{"formula": "diamond cubic Si", "case": "interstitial carbon atom, charge +1, spin 1/2, about C2v symmetry, nucleus: Si with 4 Si at 2.34 to 2.36 Å, 6.77 Å from the atom with the most spin, mean of 4 alike", "xc": "r²SCAN on HSE06 geometries", "remark": "the isotropic part lacks core polarization", "isotropic hyperfine constant a(²⁹Si) [MHz]": -4.10, "anisotropic part b of the silicon-29 hyperfine interaction (where A∥ = a + 2b) [MHz]": -0.22}